DFT results

* trigonal PtSrTeO6 (P312, #149): HSE06 hybrid DFT theoretical smallest direct gap 4.174 eV
* monoclinic Ag4SiGeS6 (Cm, #8): MS1 hole effective mass mh* harmonically averaged over directions 1.067 m₀